crystal & functional & remark & result \\
\hline
Cmcm La3TaO7(001)/Fm-3m CsH(110) junction & r2SCAN+rVV10 with HSE06 band edges & - & valence offset (film less substrate) -1.81 eV; conduction offset (film less substrate) -0.107 eV \\
P6_3/mcm Zr5Ge3(10-10)/Pnma LaGaO3(100) Schottky contact & r2SCAN+rVV10 with HSE06 band edges & this method failed a lab check: a barrier's change between two metals on one substrate & electron barrier 1.83 eV; hole barrier 3.67 eV \\
Fm-3m RbI(100) with an I4_1/amd ThCl4(001) overlayer & r2SCAN+rVV10 & - & work of separation 0.259 J/m²; shortest distance across 3.19 Å; interface dipole 0.303 eV \\
Im-3m W(110) with a R-3 Pd20Te7(11-20) overlayer & r2SCAN+rVV10 & - & work of separation 3.91 J/m²; shortest distance across 2.60 Å; contact potential -0.104 eV \\
Cmcm Ta3N5(001) with a R-3 CaPdF6(01-12) overlayer, fit 2 & r2SCAN+rVV10 & - & work of separation 1.47 J/m²; shortest distance across 2.00 Å; interface dipole 1.74 eV \\
Ni(111)/SrO(001) & r2SCAN+rVV10 & - & spacing 2.49 Å \\
Pnma Sb2S3(100) with a Pbca ZnSb(100) overlayer, fit 2 & r2SCAN+rVV10 & - & work of separation 0.247 J/m²; shortest distance across 2.43 Å; interface dipole 0.137 eV \\
I-42m Zr3GeO8(101)/P6_3mc ZnO(11-20) junction, fit 2 & r2SCAN+rVV10 with HSE06 band edges & - & valence offset (film less substrate) -0.789 eV; conduction offset (film less substrate) 2.41 eV \\
I4/mmm Ba2ZnN2(001) with a Fm-3m Ag(100) overlayer & r2SCAN+rVV10 & this method failed a lab check: work of separation & work of separation 0.841 J/m² \\
Cmcm NbB(001) with an I4_1/amd Sn(101) overlayer & r2SCAN+rVV10 & - & work of separation 2.60 J/m²; shortest distance across 2.27 Å; contact potential 0.750 eV \\
I41/amd TiO2(112) on Fdd2 Ag2O3(010), fit 2 & r2SCAN+rVV10 & - & work of separation 1.25 J/m²; shortest distance across 1.91 Å; interface dipole 0.628 eV \\
P4/nmm HfSiS(001) on R-3m NaInS2(10-14) & r2SCAN+rVV10 & this method failed a lab check: work of separation & work of separation 0.319 J/m² \\
ZrO2/HfMo interface & r2SCAN & a learned potential made the glass; this method failed a lab check: effective work function on HfO₂ & effective work function 3.74 eV \\
Cmc21 Si2N2O(110) on R-3c RhF3(01-12) & r2SCAN+rVV10 & - & work of separation 2.10 J/m²; shortest distance across 1.75 Å; interface dipole -1.30 eV \\
Pt(111) on Sr-ended SrZrO3(010) (orthorhombic perovskite structure) & r2SCAN+rVV10 & - & spacing 2.40 Å \\
Pm-3m PaIr3(111) with an I4_1/amd Sn(100) overlayer & r2SCAN+rVV10 & - & work of separation 2.71 J/m²; shortest distance across 2.68 Å; contact potential -0.156 eV \\